Computed values

[RPBE] CrIrO4 (space group Cmmm, orthorhombic), (010) slab: RPBE E_ad(OH) = 0.58 eV, RPBE E_ad(OOH) = 3.62 eV, RPBE adsorption energy difference (OH minus OOH) = -3.043 eV
[RPBE] IrPt (space group R-3m, rhombohedral), (0001) slab: RPBE E_ad(OH) = 1.05 eV, RPBE E_ad(OOH) = 4.13 eV, RPBE adsorption energy difference (OH minus OOH) = -3.082 eV
[RPBE] Fe6Ni5Rh (space group Cmmm, orthorhombic), (132) slab: RPBE E_ad(OH) = -0.42 eV, chlorine adsorption energy calculated with the RPBE functional = -1.24 eV, RPBE adsorption energy of Cl relative to that of OH = -0.823 eV
[RPBE] ThCr2Si2-type SrCo2Si2 (space group I4/mmm), (001) surface: RPBE E_ad(OH) = -1.29 eV, chlorine adsorption energy calculated with the RPBE functional = -2.46 eV, RPBE adsorption energy of Cl relative to that of OH = -1.166 eV
[RPBE] HoAl3 (space group Pm-3m, cubic) (remark: −1.44 eV on another face): RPBE E_ad(OH) = -1.22 eV
[RPBE] SrCoSi (space group P4/nmm, tetragonal), (001) slab: RPBE E_ad(OH) = -1.44 eV, chlorine adsorption energy calculated with the RPBE functional = -2.63 eV, RPBE adsorption energy of Cl relative to that of OH = -1.186 eV
[RPBE] Cu2CdSnTe4 (space group I-42m, tetragonal), (001) slab (remark: relaxed again to a volume 9% larger than its try's): RPBE E_ad(OH) = 1.28 eV, RPBE E_ad(OOH) = 4.38 eV, RPBE adsorption energy difference (OH minus OOH) = -3.107 eV
[RPBE] Cr3AlC2 (space group P6_3/mmc, hexagonal), (10-10) slab: RPBE E_ad(OH) = -0.79 eV, RPBE E_ad(CO) = -1.35 eV, RPBE adsorption energy difference (OH minus CO) = 0.55 eV